DFT results

Task: estimate the HSE06-D3(BJ) result for the band of the O-H stretch of hydrogen-bonded OH bonded to Si (one mode per cell) at the reacting site after the step O-HfBr3* + NH3 → O-HfBr2(NH2)* + HBr (earlier: HfBr4 binds at O-H and loses Br as HBr) on low-cristobalite SiO2(101) (single-silanol coverage: 4.9 nm⁻²) (cell area 1.6 nm²) (remark: not checked against measurements; the product may have lower forms).
Answer: surface-normal component of the infrared intensity per cell 300 km/mol